DFT results

Sn4AlInNa2 in P21, #4, temperature: 900, bands: hse06, carriers: electrons, doping: 19 by r²SCAN's bands fitted to HSE06's (with spin-orbit coupling) -> band gap of the bands used, in HSE06 with spin-orbit coupling 0.53 eV
BiRh6La12 in Im-3, #204 by DFT-r2SCAN -> mean ε2 of the transitions between bands from 800 to 2500 nm 40.6, mean absorption of a small sphere in water from 700 to 1350 nm 4.6 μm² per μm³, mean absorption of a small sphere in water from 400 to 700 nm 16.5 μm² per μm³
GaIn4Ru20Sc15 in I4/m, #87, gap: HSE06 by Meep, on r²SCAN -> mask's difference in best focus between two pitches 11.3 nm, contrast of the mask's dense lines 92.2 %
HfGaBeN3 in Cc, #9 by DFT-r2SCAN -> shear modulus 71 GPa, Young's modulus 187 GPa
Ga6LiSi in Cmce, #64 by r²SCAN+rVV10 -> shear modulus 38 GPa, Young's modulus 95 GPa
Ag7Y2O2Br7Cl2 in P4/nmm, #129 by DFT-r2SCAN -> energy of formation -1.33 eV per atom
SnZnO2 in Pca21, #29, gap: G0W0 by G₀W₀@r²SCAN -> theoretical least direct gap by G0W0, before the exciton 3.88 eV
W5B4C3 (20-21) in P-6m2, #187 by DFT-r2SCAN -> surface energy 3.79 J/m²
Ir2VLuSbAs in P-4m2, #115, temperature: 300 by Boltzmann equation in r²SCAN -> mean lattice thermal conductivity in r2SCAN at 300 K 10.0 W/(m K), lattice thermal conductivity in its worst direction at 300 K by the Boltzmann equation in r2SCAN 9.26 W/(m K), ratio of the best direction's lattice thermal conductivity to the worst's at 300 K by the Boltzmann equation in r2SCAN 1.13, mean width of the phonons, as a share of their frequency, at 300 K by the Boltzmann equation in r2SCAN 0.70 %, share of the lattice thermal conductivity that is tunnelling between modes at 300 K by the Boltzmann equation in r2SCAN 0.86 %
Ca3S2F4 in Pmc21, #26 by DFT-r2SCAN -> net moment 0.00 μB per atom
ordered MgSe0.5S0.5 (10-17) in R-3m, #166 by r²SCAN+rVV10 -> surface energy 0.69 J/m²
Sc3Os4In in Im-3m by DFT-r2SCAN -> density 12.72 g/cm³, energy above competing phases 285 meV/atom, cohesive energy 6.05 eV/atom, states at Fermi level 0.66 per eV per atom